Calculations on graphite (carbon) in P6₃/mmc, hexagonal (under biaxial strain of -0.5% in the (0001) plane) with GFN1-xTB (tight binding) (remark: without LO-TO splitting) yield a highest zone-center phonon frequency of 1537 cm-1. In experiments on unstrained C (graphite, P63/mmc), the highest zone-centre phonon is 1588 cm⁻¹ (E2u intralayer mode, IR active, infrared reflectance).
Calculations on GeSiO4 in Cmmm with DFT-LDA yield a calculated band gap of 3.22 eV.
With PW91, we obtain for RbOH in Cmcm (-2% biaxial strain in the (001) plane) a calculated band gap of 3.04 eV.
Calculations on BaPbHfZrO₆ in Pmmm, orthorhombic (ε = +2% along [010], all other strain components zero) with r²SCAN (remark: doubtful) yield a mean electron effective mass of 0.72 m_e.
Calculations on ordered InCl₀.₂₅I₀.₇₅ in P3m1, trigonal with MACE-MPA-0+D3(BJ) (machine-learned potential) yield a volume of 37.5 Å³/atom.
Calculations on Li5VO4F in Cm with PBE+U yield a volume of 9.4 Å³/atom.
With PET-MAD-S 1.6 (machine-learned potential), we obtain for Hf₂WTiO₈ in C2/m, monoclinic a lowest optical phonon at the zone centre (negative if imaginary) of -235.6 cm⁻¹.
With GGA-PBE, we obtain for a 2D sheet of cadmium oxide a work function of 4.70 eV.
With r²SCAN, we obtain for TaWC2 in Pmm2 (+2% biaxial strain in the (001) plane) a longest distance from C to its first shell of neighbours of 2.282 Å and a strain normal to the (001) plane of -1.247 %.
With DFT-LDA, we obtain for chalcopyrite lithium gallium telluride a volume of 28.7 Å³/atom.
Calculations on Ga₇P₃Sb₄ in R3m, rhombohedral with GGA-PBEsol yield a volume of 24.8 Å³/atom.
Calculations on ordered Hf₀.₂₅Zr₀.₇₅O₂ in Pmm2, orthorhombic (uniaxial [010] strain of -2.4%) with HSE06@PBE yield a calculated band gap of 6.15 eV.
Calculations on NbWTe₄ in P-6m2, hexagonal with rVV10 (remark: without LO-TO splitting) yield a highest zone-center phonon frequency of 244 cm-1.
Calculations on ordered CdS₀.₅Se₀.₅ in R3m, rhombohedral with GGA-PBE yield a lattice constant a of 4.287 Å, a lattice constant c of 21.04 Å, a density of 4.996 g/cm³ and a mean distance to the nearest neighbour of 2.598 Å.
With PET-OMat-S (machine-learned potential), we obtain for CrNbCSi in R3m, rhombohedral (under biaxial strain of -1% in the (0001) plane) a volume of 12.5 Å³/atom.
Calculations on Ni₃In₂PBr in R3m, rhombohedral (under biaxial strain of +1% in the (0001) plane) with WC yield a density of states within about 0.2 eV of the Fermi level of 0.459 states/eV per atom.